Calculated properties

Task: estimate the DFT (r2SCAN) result for H_i in a-InGaZnO4 (quench rate 270 K/ps) (sample #7 (168 atoms), Fermi level at the CBM, relative to ½H2) (remark: a learned potential made the glass; the activation energy is too high, to judge by measurements).
Answer: formation energy of the most stable site plus percolation barrier for migration, charge +1 0.14 eV